Formula & Symmetry & Case & Functional & Remark & Result \\
\hline
In$_2$BNSb$_2$ & Cm, #8 & - & DFT (LDA) & - & calculated band-gap energy 0.00 eV \\
Ba3Sc2ZrO9 & P-3m1 & - & DFT-r2SCAN & without LO-TO splitting & highest optical phonon frequency at Γ 708 cm-1 \\
PdAuAgIn & I-4m2 & -1.2% biaxial strain in the (100) plane & DFT-HSE06 & without LO-TO splitting & highest optical phonon frequency at Γ 163 cm-1 \\
Al$_6$P$_5$As & P$\bar{4}$m2, #115 & - & PET-MAD-S 1.6 (machine-learned potential) & - & lowest ω$_{opt}$(Γ) (< 0 if imaginary) 81.23 cm-1; orientation-averaged phonon thermal conductivity at room temperature 56.30 W m-1 K-1; κ$_{lat}$ ⊥ c at room temperature 66.00 W m-1 K-1; κ$_L$ along the c axis at room temperature 36.90 W m-1 K-1; average lattice thermal conductivity of the isotopically pure crystal at room temperature 56.30 W m-1 K-1 \\